DFT results

ordered Si0.625Ge0.375 [P-43m], external pressure of 0.5 GPa
functional: Tersoff (force field)
volume: 20.8 Å3/atom

rock-salt LiI, -3% isotropic strain within the (001) plane
functional: LDA
static k value: 14.4
experimental value: unstrained LiI (Fm-3m): static permittivity = 16.85

Ti2PdCoSi4 (titanium palladium cobalt silicide) [Pm], external pressure of 3 GPa
functional: optB88-vdW
average DOS within approximately ±0.2 eV of the Fermi level: 0.504 states/eV per atom

CdCu2O3 (cadmium copper oxide) [P3m1]
functional: MACE-MPA-0 (machine-learned potential)
C44: 8.43 GPa

SiSH2 [P4/mmm]
functional: SCAN
formation energy: 0.15 eV per atom

ordered Sn0.5Ge0.5O2 [P21/c], -1% isotropic strain within the (001) plane
functional: PBEsol
longest Ge–neighbour distance in the first coordination sphere: 1.940 angstrom
out-of-plane strain ε⊥ for the (001) orientation: 0.770 %

Na2WO4 [Cmcm]
functional: optB88-vdW
effective mass of electrons: 0.66 mₑ

CaNaBO3 [C2/c]
functional: r²SCAN
volume: 12.2 Å3/atom

HfSTe, atomically thin sheet, under an in-plane biaxial strain of +0.75%
functional: HSE06@PBE
calculated smallest direct gap: 1.450 eV

GeSi2O6 [C222], +0.75% biaxial strain in the (001) plane
functional: PBE
longest Ge–neighbour distance in the first coordination sphere: 1.746 angstrom
out-of-plane strain ε⊥ for the (001) orientation: -0.931 %

BAl3N4 [C2/m]
functional: GLLB-SC
calculated smallest direct gap: 4.952 eV

Ag-Cu-Sn compound Ag2CuSn [P21/m], -1.2% isotropic strain within the (001) plane
functional: PBE
⟨σ∥⟩ (tension positive): -0.724 GPa

ordered WS0.25Se1.75 [P3m1], uniaxially strained by +3.6% along [1-100]
functional: GFN1-xTB (tight binding)
calculated bandgap: 0.96 eV

MnMgOS [Cm], uniaxially strained by +3.6% along [100]
functional: PBEsol
maximum atom-resolved spin moment: 4.033 Bohr magnetons

Co-Cu compound Co2Cu [P4/mmm]
functional: TPSS
average DOS within approximately ±0.2 eV of the Fermi level: 1.413 states/eV per atom
average vF: 2.389 10⁵ m/s
spin polarisation near the Fermi level: -82.94 %
maximum atom-resolved spin moment: 1.788 Bohr magnetons

ordered Sc0.5Al0.5N [P4/mmm], -1.2% isotropic strain within the (100) plane
functional: SevenNet-l3i5 (machine-learned potential)
strain energy: 4.370 meV atom⁻¹
⟨σ∥⟩ (tension positive): -5.815 GPa